PBEsol+D3(BJ) run on Mg2Ge3O8 in No. 12 finished: orientationally averaged effective hole mass (harmonic average) = 2.662 m₀
HSE run on MgHgS2 in No. 156, uniaxially strained by +2.25% along [1-100] finished: mean lateral strain ε_lat = -0.796 %
HSE06+BSE run on zinc metasilicate ilmenite, uniaxially strained by -1.5% along [1-100] finished: n(589 nm) with excitonic effects = 1.924 [measured: unstrained ZnSiO3 (amorphous): refractive index 1.65 (at 589 nm)]
HSE run on TiIrRhPt in No. 47 finished: calculated band gap = 0.00 eV
DFT-LDA run on LiHgSBr in No. 156 finished: min. optical phonon freq. at Γ (imag. as negative) = 33.06 cm⁻¹
GGA-PBEsol run on LiZrPdAl in No. 216 (remark: doubtful) finished: orientationally averaged effective hole mass (harmonic average) = 0.889 m₀
HSE12s run on Sc2Ni2Si in No. 71, (001)-plane biaxial strain: -1.5% finished: calculated band gap = 0.00 eV
MS-B86bl run on TiCrSn2O8 in Immm finished: max. atomic spin moment ms = 2.012 μ_B
GGA-PBEsol run on LaAsO3 in R3m finished: min. optical phonon freq. at Γ (imag. as negative) = 106.0 cm⁻¹, ⟨ε∞⟩ = 3.461, mean long-wavelength refractive index = 1.860, birefringence n∥ − n⊥ relative to the optic axis = -0.086
GGA-PBEsol run on CaGa2Bi2O7 in No. 155 (remark: without LO-TO splitting) finished: highest optical phonon frequency at Γ = 796 cm⁻¹
B3LYP run on ZnAlAsSe in No. 160 finished: calculated band gap = 2.79 eV
MACE-MPA-0+D3(BJ) (machine-learned potential) run on HfZr3S3Se5 in No. 156 finished: elastic stiffness constant C44 = 8.99 GPa, isotropic Poisson ratio (VRH) = 0.241
HSE run on Ca2SnTe3 in No. 164 finished: unit-cell edge length a = 4.512 angstrom, cell length c = 11.12 angstrom, theoretical density = 4.926 g/cm³, average nearest-neighbor distance = 3.195 angstrom, Te–neighbour distance averaged over the 6 closest atoms = 3.197 angstrom
EAM (force field) run on Mo3Cu in No. 223 (remark: without LO-TO splitting) finished: highest optical phonon frequency at Γ = 350 cm⁻¹
GGA-PBEsol run on Ca4Cu4SbAs3 in I4mm, at 5 GPa finished: average volume per atom = 18.5 Å3/atom
DFT-LDA run on BaCaBiF in No. 129 finished: Voigt–Reuss–Hill shear modulus = 19.90 GPa, E_VRH = 51.14 GPa, elastic stiffness constant C11 = 69.44 GPa, elastic stiffness constant C12 = 24.51 GPa, elastic stiffness constant C13 = 29.70 GPa